Calculated properties

1. OH-terminated α-cristobalite SiO₂(101) with 4.9 single Si-OH groups per nm², band of the O-H stretch of weakly hydrogen-bonded OH bonded to Si (the higher in wavenumber of 2 such; 2 modes per cell) at the reacting site before the step O-H* + SiMe3(OMe) → O-SiMe2(OMe)* + CH4, 1.6 nm² cell: DFT-PBEsol mean length of the stretching bonds 0.979 Å
2. β-Si₃N₄(0001) (NH₂: 6.0 nm⁻², NH: 6.0 nm⁻²), band of the symmetric N-H stretch of weakly hydrogen-bonded NH2 bonded to Hf and Si (one mode per cell) at the reacting site before the step N-H* + N-HfCl3* → (N)2HfCl2* + HCl (earlier: HfCl4 binds at N-H and loses Cl as HCl), 1.5 nm² cell: r2SCAN+rVV10 mean length of the stretching bonds 1.014 Å, Cartesian force constant between the bond's two atoms (along the bond) 40.5 eV/Å², hydrogen-bond length from H to Cl or N 2.35 Å